Tl3BiCl6 (P42/m) / r2SCAN+rVV10 / valence-band separation Ev1 − Ev2 0.27 eV
RbTlGe2Cl6 (C2/c) / r2SCAN+rVV10 / mean atoms-in-molecules (AIM) charge on Rb 0.87 e / mean atoms-in-molecules (AIM) charge on Tl 0.76 e / mean atoms-in-molecules (AIM) charge on Ge 1.11 e / mean atoms-in-molecules (AIM) charge on Cl -0.64 e